optB88-vdW//r2SCAN+rVV10 predicts that the reaction C2H5S* + H2O → EtSH + OH* at a full inhibitor layer of ethanethiol (bound by EtSH + OH* → C2H5S* + H2O; 3.3 per nm²) on amorphous HfO<sub>2</sub> with 6.7 OH per 100 Å² of surface (1.19 nm² cell) (remark: r2SCAN+rVV10 missed its lab check on layers' densities and losses; one patch of a glass that a learned potential made; the reference surface relaxed to a lower form; the saddle may be that of another motion) has an E<sub>TS</sub> − E<sub>IS</sub>, with the adsorbed state as initial state (IS) of 0.66 eV and an E<sub>TS</sub> − E(separated reactants) of 0.03 eV.